Simulation summary

Formula; Symmetry; Case; Theory; Remark; EA [eV]
rhombohedral ordered Sn₀.₂₅Ge₀.₇₅; R3m, No. 160; (112̄0) face, 6.3 Å film, hydrogen-capped; DFT-PBEsol; -; 3.6
tetragonal SrCoRuGe₂; I4̄m2, No. 119; (100) face, 8.2 Å film; TM; -; 4.0
rhombohedral B₄PAsSb₂; R3m, No. 160; (112̄0) face, 7.0 Å film; DFT-HSE06; -; 4.4
PtTeCl₂; -; atomically thin sheet; DFT-HSE06; -; 4.8
MgPSe₃; -; point defect Te_Se in a sheet, 1 in 24; SCAN+rVV10; -; 3.8
Si2GeSn; Fmm2; (100) surface, 12.1 Å film, hydrogen-capped; HISS; -; 3.6
cubic Fr₂NaAsBr₆; Fm3̄m, No. 225; (110) face, 7.8 Å film; GAM; -; 3.0
Mo₃S₂Se₄; -; point defect V_S⁰ (site 1 of 2) in a sheet, 27-atom cell; DFT-PBEsol; doubtful; 4.3